B2 MnZn in Pm-3m, Cu substituting for Zn, 1 in 16 | GGA-PBE | electronic density of states near the Fermi level (within about 0.4 eV): 0.577 states/eV per atom | net μ_spin per cell: 0.000 Bohr magnetons | maximum atom-resolved spin moment: 3.341 Bohr magnetons